{"formula": "Ca₂ScBiO₆", "sg": "R-3, No. 148", "xc": "WC", "effective mass of electrons [m_0]": 0.78}
{"formula": "SnS₂", "sg": "R-3m, No. 166", "case": "pressurized to 2 GPa", "xc": "rev-vdW-DF2", "effective mass of electrons [m_0]": 0.37}
{"formula": "Sr₂CN₂Cl₂", "sg": "P-3m1, No. 164", "xc": "optB86b-vdW", "effective mass of electrons [m_0]": 0.77}
{"formula": "YVSe₄", "sg": "I4₁/a, No. 88", "xc": "TASK", "effective mass of electrons [m_0]": 1.51}
{"formula": "Be2Ge2P3As", "sg": "C2", "xc": "WC", "effective mass of electrons [m_0]": 0.35}
{"formula": "Sr₃Sb₂O₈", "sg": "R-3m, No. 166", "case": "biaxially strained by -1% in the (0001) plane", "xc": "r²SCAN", "effective mass of electrons [m_0]": 0.40}
{"formula": "C4H4I2ZnN2", "sg": "Imma", "case": "at 1.5 GPa", "xc": "r2SCAN+D3(BJ)", "effective mass of electrons [m_0]": 1.25}
{"formula": "Cu₂GaAlS₄", "sg": "I-4, No. 82", "case": "+1.5% uniaxial strain parallel to [110]", "xc": "r²SCAN", "effective mass of electrons [m_0]": 0.22}